| crystal | space group | system | theory | result |
|---|---|---|---|---|
| IrSc2O6 | P42/mnm, No. 136 | (001) facet, 18.7 Å film | HSEsol+SOC | computed band gap 0.00 eV |
| Ga2In2S3Se | Cm, No. 8 | - | rev-vdW-DF2 | computed smallest direct gap 0.768 eV |